Calculated properties

## amorphous form of Ga2O3, O atom (neighbours Ga at 1.81 Å (which has 5 O), Ga at 1.90 Å (6 O), Ga at 2.23 Å (5 O)), defect-free, melt-quenched sample 3
r²SCAN results
remark: not checked against measurements; a learned potential made the glass
initial-state O 1s core-level shift (CLS) from the mean O binding energy in the defect-free film: -0.97 eV

## a-In–Ga–Zn–O with cation ratio In:Ga:Zn = 2:1:3, O atom (bonded to 1 In and 3 Zn; 3.01 Å from the defect) at interstitial H (charge -1; as a hydroxyl; nearest metals Zn at 2.5 Å, Zn at 2.6 Å, In at 2.7 Å, In at 2.9 Å and Zn at 2.9 Å)
LAK on r²SCAN geometries results
remark: such values missed their lab check; a learned potential made the glass; it may ionize in a larger cell; metals trap two of the electrons, and in HSE06 such forms are almost never as stable as charge +1
C_Q(¹⁷O): 3.65 MHz

## amorphous In-Ga-Zn oxide (In:Ga:Zn = 1:3:2), Zn atom (bonded to 4 O; 3.99 Å from the defect) at an O vacancy holding one H (charge +1; as H on metal; the missing O was bonded to 3 Ga; nearest metals Ga at 1.7 Å, Ga at 1.9 Å, Ga at 2.0 Å, Zn at 3.5 Å and Zn at 3.5 Å)
LAK on r²SCAN geometries results
remark: such values missed their lab check; a learned potential made the glass
⁶⁷Zn C_Q: -14.1 MHz

## non-crystalline InGaZnO4 formed by cooling at 270 kelvin per picosecond, O atom (bonded to 1 In and 2 Ga; 3.47 Å from the defect) at an O vacancy holding one H (charge +1; as H on metal; the missing O was bonded to 2 In and 1 Ga; nearest metals Ga at 1.9 Å, In at 2.1 Å, In at 2.5 Å, Ga at 3.5 Å and In at 3.5 Å)
r²SCAN results
remark: not checked against measurements; a learned potential made the glass; without the cell's charged background, about 0.2 eV higher per unit of positive charge; with the core hole its sign may differ
initial-state O 1s core-level shift (CLS) from the mean O binding energy in the defect-free film: -0.17 eV
initial-state O 1s core-level binding energy shift relative to the same atom in the defect-free structure: 0.06 eV

## surface step MoF6* + Si* ⟶ MoF5* + SiF* on Mo3Si(110) terminated by Si
rev-vdW-DF2 results
remark: this method missed its lab check
reaction barrier referenced to the separately adsorbed reactants: 0.73 eV

## amorphous In-Ga-Zn oxide (In:Ga:Zn = 1:1:4), Ga atom (neighbours O at 1.84, 1.84 and 1.84 Å; H at 1.65 Å; nearest metal Zn at 3.09 Å; 1.65 Å from the defect) at an O vacancy holding one H (charge -1; as H on metal; the missing O was bonded to 2 Ga and 1 Zn; nearest metals Ga at 1.8 Å, Zn at 1.9 Å, Ga at 2.7 Å, Ga at 3.1 Å and Ga at 3.4 Å)
LAK ΔSCF on r²SCAN geometries results
remark: not checked against measurements; a learned potential made the glass; it may ionize in a larger cell; metals trap two of the electrons, and in HSE06 such forms are almost never as stable as charge +1; without the cell's charged background, about 0.2 eV higher per unit of positive charge
Ga 2p core-level shift (CLS) from the mean Ga binding energy in the pristine film: -0.14 eV

## first transition state in the aqueous oxidation of the Si-Si bond of SiH(OH)-Si on an edge of a ten-atom cage cut from silicon and capped with H, as on a (100) face (a cluster model of silicon) by peracetic acid, 3 further explicit waters, etchant at 1 mol/L, multistep oxidation; at this point: Si-O forms and 3 H transfers
B3LYP-D4/C-PCM results
distance between the central Si and the leaving Si: 2.358 Å
imaginary frequency magnitude: 471 1/cm
length of the forming Si–O bond: 1.951 Å
angle of the bond being formed to the leaving-group bond: 92 degrees

## amorphous In-Zn-O with In:Zn = 5:1, In atom (bonded to 6 O; 3.21 Å from the defect) at interstitial H (charge +1; as a hydroxyl; nearest metals In at 2.4 Å, Zn at 2.5 Å, In at 2.6 Å, Zn at 2.9 Å and In at 3.2 Å)
r²SCAN results
remark: such values missed their lab check, which had only other elements; a learned potential made the glass
¹¹⁵In nuclear quadrupole coupling constant (C_Q): -316 MHz
EFG asymmetry parameter η: 0.62

## dissociation step Mo(HCl)(NH2)Cl2(ad) → Mo(NH2)Cl2(ad) + HCl(ad) on β-Mo2N(001) with mixed Mo/N termination
rev-vdW-DF2 results
remark: the barrier may be far too high, as the path may not begin at the reactant's lowest pose; further bonds break past the saddle
transition-state Mo–Cl bond length for the bond being broken: 3.44 Å
modulus of the imaginary harmonic frequency of the transition structure on a rigid slab: 62 1/cm
Bader charge on the adsorbate in the transition state (net): -0.84 e
zero-point vibrational energy correction to the forward reaction barrier: -0.02 eV

## In2Au3 [P-3m1], at the r2SCAN equilibrium geometry
r²SCAN + SOC + Boltzmann transport with a constant mean free path results
remark: the same calculation in r2SCAN missed its lab check; the lattice has imaginary phonons at 295 K in one or more functionals
weak-field ordinary Hall coefficient at 295 K with the magnetic field along the a axis: 0.820 ×10⁻¹⁰ m³/C
normal Hall coefficient at 295 K in a weak magnetic field parallel to c (negative for n-type conduction): 1.01 ×10⁻¹⁰ m³/C
directionally averaged low-field Hall coefficient R0 at T = 295 K: 0.882 ×10⁻¹⁰ m³/C

## solid GaF3 [R-3c], etch reaction GaF3(s) + 2 Hhfac(g) → GaF(hfac)2(g) + 2 HF(g)
RPBE//r²SCAN+rVV10 results
remark: only r2SCAN+rVV10 has a lab check's verdict
overall ΔE per removed atom: 0.76 eV

## hexagonal La2O3 [P-3m1], antimony-for-lanthanum substitution (Sb(La)), charge state 0
r²SCAN results
remark: such values missed their lab check, which had only other elements
La 3d ΔBE (initial state, defective minus perfect crystal, 3-atom average at 3.7 Å from the defect center): 0.03 eV
lanthanum 3d initial-state chemical shift in binding energy, referenced to the perfect lattice and averaged over the 2 atoms in the lower-valued of 2 distinct sets lying 3.9 Å from the centre of the defect: 0.04 eV
initial-state La 3d core-level binding energy shift relative to the pristine crystal, averaged over 2 atoms at 3.9 Å from the defect center (higher value of 2 inequivalent site types at that distance): 0.17 eV

## the reaction ring-C6* → chain-C6* on Si-terminated tetragonal WSi2(112), chain-C6: a chain of bare carbon atoms, ring-C6: a ring of bare carbon atoms
harmonic transition-state theory on rev-vdW-DF2 results
remark: this method missed its lab check on barriers
lg(k_rev/s⁻¹) at 300 °C: -11.9

## gaseous CCl, name: chloromethylidyne radical
CCSD(T)//ωB97X-D3(BJ) results
remark: not checked against measurements
vertical ionization energy: 8.95 eV
VEA: 0.83 eV
vertical detachment energy of the anion: 1.52 eV

## cluster of 3 Mo atoms on the bare monoclinic HfO2(-111) surface, most stable cluster geometry obtained, surface reaction not included
r²SCAN+rVV10 results
remark: this method missed its lab check; a much lower form may have been missed; rests on an intact structure that is metastable against reacting with the surface; the flat form isn't level
binding energy per atom relative to isolated adatoms (positive = bound): 1.91 eV
E_detach (one atom to an isolated adatom): 2.76 eV

## β-Si3N4(0001) with 6.0 NH2 and 6.0 NH per nm², after replacing 0.7 NH2 per nm² by F, 1.50 nm² cell
r²SCAN+rVV10 results
remark: from a provisional projection
ICOHP_avg,before of retained Si–N back bonds for surface Si that ends up bonded to 1 added F: -8.21 eV
final-state average ICOHP of the unbroken back bonds to N of surface Si atoms having 1 added F neighbours: -8.47 eV

## gas-phase reaction Co(dmae)2 → Co(dmae) + dmae, dmae: 2-dimethylaminoethoxo
PBE0-D3(BJ) results
remark: not checked against measurements
bond dissociation energy at 298 K (as an enthalpy): 442.5 kJ mol⁻¹
reaction entropy at a temperature of 298 K and a pressure of 1 bar: 245 J/(mol K)

## amorphous Al2O3 with 7.2 OH/nm², reaction [CHO2]* + MoCl5 → Cl* + [CHO2]MoCl4* at a full inhibitor layer of HCOOH (bound by HCOOH + OH* → CHO2* + H2O; 4.5 per nm²), lateral cell area 1.11 nm², under 10 Pa of gas
transition-state theory on optB88-vdW//r²SCAN+rVV10 results
remark: not checked against measurements; an unconfirmed saddle; one patch of a glass that a learned potential made; the slab has a lower form; with estimated vibrations
log10 of the rate constant from the adsorbed state in s⁻¹ at 400 °C: 3.4

## gaseous TiHCl3⁻, doublet, anion of: trichlorohydridotitanium
ωB97X-D3(BJ) results
distance between Ti and H: 1.726 Å
center-to-ligand d_min(Ti–Cl): 2.284 Å
maximum centre-to-ligand Ti–Cl distance: 2.300 Å
smallest Cl–Ti–Cl bond angle: 107 degrees
largest Cl–Ti–Cl bond angle: 117 degrees
smallest Cl–Ti–H bond angle: 101 degrees

## reaction Rh(CH2CHCHCH2)(Cp)* + O* → Rh(Cp)* + CH2CHCHCH2O* on Rh(111)
optB88-vdW//rev-vdW-DF2 results
remark: the same calculation in rev-vdW-DF2 missed its lab check; DFT didn't follow the whole path
reaction barrier referenced to the separately adsorbed reactants: 2.19 eV

## a-In–Ga–Zn–O with cation ratio In:Ga:Zn = 1:2:1, Zn atom (bonded to 4 O; 3.33 Å from the defect) at an O vacancy (charge +2; the missing O was bonded to 3 Ga; nearest metals Ga at 2.5 Å, Ga at 2.7 Å, Ga at 3.3 Å, Zn at 3.3 Å and Zn at 3.4 Å)
r²SCAN results
remark: not checked against measurements; a learned potential made the glass; includes a lasting rearrangement of the glass; without the cell's charged background, about 0.2 eV higher per unit of positive charge; with the core hole its sign may differ
initial-state Zn 1s core-level shift (CLS) from the mean Zn binding energy in the defect-free film: 0.01 eV
initial-state Zn 1s core-level binding energy shift relative to the same atom in the defect-free structure: -0.07 eV

## InAs (F-43m) with 6.25% of the As atoms replaced by Bi (1.1×10²¹ cm⁻³), neutral dopants in a periodic supercell, lattice constants fixed at the undoped r2SCAN+rVV10 values, without SOC
r²SCAN results
remark: not checked against measurements
ratio of doped to pristine conduction band velocity where EF would lie with one electron per dopant, corrected for the array's zone folding: 1
unfolded conduction-band spectral weight at the Fermi level expected for one electron per dopant: 95 %
relative Bi weight in conduction-band states at the one-electron-per-dopant filling level: 2.2 %
fraction of the conduction band on the replaced host atom prior to doping, at the filling level for one electron per dopant: 2.8 %

## decomposition of chemisorbed or physisorbed CH3CH(CH3)NC(CH3)N to surface-bound CH3C(CH3)NC(CH3)N and H on Co/Si-terminated CoSi(100)
RPBE//rev-vdW-DF2 results
activation energy (Ea) relative to the adsorbed reactant state: 0.54 eV

## clean (0001) surface of ruthenium, reaction CoCp(CO)2 → Co(C5H5)(CO)* + CO* (CoCp(CO)2 = dicarbonyl(cyclopentadienyl)cobalt) at a full inhibitor layer of (dimethylamino)trimethylsilane (bound by SiMe3(NMe2) → SiC5H14N* + ½ H2; 1.9 per nm²), 1.57 nm² periodic slab model
rev-vdW-DF2//r²SCAN+rVV10 results
remark: not checked against measurements; from a constrained structure, not a true saddle; the inhibitors move aside, over an unknown barrier; the top may be a constrained point on the way into the layer
transition-state energy relative to the separated reactants: 0.71 eV